| crystal | space group | theory | formation energy [eV/atom] |
|---|---|---|---|
| SnSb₂Te₃ | P3̄m1, No. 164 | r²SCAN+rVV10 | -0.1 |